Calculated properties

monoclinic Lu$_{2}$Si$_{2}$O$_{7}$ in P2$_{1}$/c / r²SCAN shifted to the HSE06 gap / refractive index for 589 nm light polarised at an angle of 9° to the a-axis 1.73 / refractive index at 589 nm nearly normal to the ab plane 1.77 / real part of the refractive index for E ∥ b at 589 nm 1.77; vs measured: Lu2Si2O7 (C2/m): refractive index = 1.74 (Ce-doped)
tetragonal Ba$_{2}$Bi in P4/nmm / r²SCAN+rVV10 shifted to the HSE06 gap / refractive index at 589 nm (E ⊥ c) 3.26 / real part of the refractive index for E ∥ c at 589 nm 3.90
orthorhombic SrCa$_{3}$Sn$_{2}$ in Pmc2$_{1}$ / r²SCAN shifted to the HSE06 gap / refractive index along the a axis at 589 nm 3.38 / real part of the refractive index for E ∥ b at 589 nm 4.78 / real part of the refractive index for E ∥ c at 589 nm 4.05
triclinic Co$_{3}$Cr$_{3}$Sb$_{2}$O$_{16}$ in P1 / r²SCAN+U shifted to the HSE06 gap / principal index of refraction at λ = 589 nm with vibration direction 19° from c 2.43 / refractive index for 589 nm light polarised at an angle of 53° to the a-axis 2.71 / index of refraction at 589 nm along a principal axis tilted 25° from b 3.11
monoclinic Na$_{2}$Tb$_{2}$ZrSe$_{6}$ in C2/m / r²SCAN+rVV10 shifted to the HSE06 gap / index of refraction at 589 nm for light polarized perpendicular to the ab-plane 2.57 / refractive index along the a axis at 589 nm 2.93 / real part of the refractive index for E ∥ b at 589 nm 2.96
Ba10MgMn6O24F2 in P1 / r²SCAN+U shifted to the HSE06 gap / refractive index (589 nm, nearly ⊥ bc plane) 1.93 / index of refraction at 589 nm along a principal axis tilted 11° from b 1.94 / refractive index at 589 nm nearly normal to the ab plane 1.97
rhombohedral Ba$_{9}$As$_{4}$S$_{15}$ in R3m / r²SCAN+rVV10 shifted to the HSE06 gap / refractive index at 589 nm (E ⊥ c) 2.40 / real part of the refractive index for E ∥ c at 589 nm 2.32
Ca4BiTe2I in I4/mmm / r²SCAN+rVV10 shifted to the HSE06 gap / refractive index at 589 nm (E ⊥ c) 3.00 / real part of the refractive index for E ∥ c at 589 nm 2.98
monoclinic Rb$_{2}$BrF$_{6}$ in C2/m / r²SCAN shifted to the HSE06 gap / principal index of refraction at λ = 589 nm with vibration direction 20° from c 1.70 / real part of the refractive index for E ∥ b at 589 nm 1.74 / refractive index for 589 nm light polarised at an angle of 20° to the a-axis 2.30
monoclinic Sr$_{3}$IO$_{7}$ in Cm / r²SCAN shifted to the HSE06 gap / principal index of refraction at λ = 589 nm with vibration direction 22° from c 1.81 / real part of the refractive index for E ∥ b at 589 nm 1.84 / refractive index for 589 nm light polarised at an angle of 55° to the a-axis 1.89
triclinic C$_{16}$H$_{20}$N$_{10}$O$_{4}$S$_{2}$Zn in P-1 / r²SCAN+rVV10 shifted to the HSE06 gap / principal index of refraction at λ = 589 nm with vibration direction 52° from c 1.54 / index of refraction at 589 nm along a principal axis tilted 55° from b 1.90 / refractive index for 589 nm light polarised at an angle of 32° to the a-axis 2.25
BeGaAlSe4 in I-4 / r²SCAN shifted to the HSE06 gap / refractive index at 589 nm (E ⊥ c) 2.62 / real part of the refractive index for E ∥ c at 589 nm 2.61
α-Bi$_{2}$B$_{8}$O$_{15}$ / r²SCAN shifted to the HSE06 gap / real part of the refractive index for E ∥ b at 589 nm 1.71 / refractive index for 589 nm light polarised at an angle of 25° to the a-axis 1.71 / principal index of refraction at λ = 589 nm with vibration direction 10° from c 1.79
monoclinic C$_{5}$H$_{6}$N$_{2}$OSe in P2$_{1}$/c / r²SCAN+rVV10 shifted to the HSE06 gap / refractive index for 589 nm light polarised at an angle of 41° to the a-axis 1.66 / real part of the refractive index for E ∥ b at 589 nm 2.16 / principal index of refraction at λ = 589 nm with vibration direction 40° from c 2.23
ZnB9N in R-3m / r²SCAN shifted to the HSE06 gap / refractive index at 589 nm (E ⊥ c) 3.01 / real part of the refractive index for E ∥ c at 589 nm 3.27
rhombohedral Bi$_{2}$Ti$_{3}$(PO$_{4}$)$_{6}$ in R3 / r²SCAN shifted to the HSE06 gap / refractive index at 589 nm (E ⊥ c) 1.93 / real part of the refractive index for E ∥ c at 589 nm 1.94
orthorhombic Ba$_{5}$I$_{2}$O$_{12}$ in Pnma / r²SCAN shifted to the HSE06 gap / refractive index along the a axis at 589 nm 1.88 / real part of the refractive index for E ∥ b at 589 nm 1.89 / real part of the refractive index for E ∥ c at 589 nm 1.89
monoclinic Ca$_{2}$MgNpO$_{6}$ in P2$_{1}$/c / r²SCAN shifted to the HSE06 gap / principal index of refraction at λ = 589 nm with vibration direction 4° from c 2.01 / real part of the refractive index for E ∥ b at 589 nm 2.02 / refractive index (589 nm, nearly ⊥ bc plane) 2.03
orthorhombic Ga$_{2}$O$_{3}$ in Cmc2$_{1}$ / r²SCAN shifted to the HSE06 gap / refractive index along the a axis at 589 nm 1.72 / real part of the refractive index for E ∥ b at 589 nm 1.69 / real part of the refractive index for E ∥ c at 589 nm 1.72; vs measured: Ga2O3 (β, C2/m): refractive index = 1.89, refractive index = 1.95 (at 589 nm)
tetragonal NpI$_{4}$Cl in I4/m / r²SCAN+rVV10 shifted to the HSE06 gap / refractive index at 589 nm (E ⊥ c) 2.13 / real part of the refractive index for E ∥ c at 589 nm 2.06
benitoite-type TlGe$_{3}$TaO$_{9}$ / r²SCAN shifted to the HSE06 gap / refractive index at 589 nm (E ⊥ c) 1.85 / real part of the refractive index for E ∥ c at 589 nm 1.86
monoclinic Mg$_{2}$BeBr$_{6}$ in C2/c / r²SCAN+rVV10 shifted to the HSE06 gap / principal index of refraction at λ = 589 nm with vibration direction 53° from c 1.77 / real part of the refractive index for E ∥ b at 589 nm 1.79 / refractive index for 589 nm light polarised at an angle of 24° to the a-axis 1.80
C12H28N2O4Pd in P-1 / r²SCAN+rVV10 shifted to the HSE06 gap / refractive index for 589 nm light polarised at an angle of 25° to the a-axis 1.53 / principal index of refraction at λ = 589 nm with vibration direction 25° from c 1.63 / index of refraction at 589 nm along a principal axis tilted 24° from b 1.67
rhombohedral CdIn$_{2}$TiO$_{6}$ in R3 / r²SCAN shifted to the HSE06 gap / refractive index at 589 nm (E ⊥ c) 2.22 / real part of the refractive index for E ∥ c at 589 nm 2.13